DFT results

## O dangling bond (backed by three Hf) near the interface of amorphous HfO2 on monolayer MoS2, 1.4 Å into the amorphous HfO2 from interface 2, total charge 0, reaction: O-H + H′2 → O-H′ + HH′
HISS results
remark: one path at one site in one model; more than one step, with one saddle converged; not checked against measurements
E(TS) w.r.t. isolated passivated site (q = 0) + gas-phase H2: 1.53 eV

## threefold-coordinated Si atom with one dangling bond and three Si neighbours, near the interface between HfO2 and Si(001), 0.6 Å into the Si from interface 1, the upper (001) face of Si against HfO2, total charge 0, reaction: Si-H + H′2 → Si-H′ + HH′
HSE06 results
remark: one path at one site in one model; an end point may not be fully relaxed; more than one step, with one saddle converged; this method missed its lab check
E(TS) w.r.t. isolated passivated site (q = 0) + gas-phase H2: 2.63 eV

## Ge dangling bond with two Ge and one O back bonds near the Ge(001)/HfO2 interface, 0.4 Å into the Ge from interface 2, the lower (001) face of Ge against HfO2, total charge 0, reaction: Ge-H + H′2 → Ge-H′ + HH′
HISS results
remark: one path at one site in one model; an end point may not be fully relaxed; more than one step, with one saddle converged; not checked against measurements
E(TS) w.r.t. isolated passivated site (q = 0) + gas-phase H2: 1.25 eV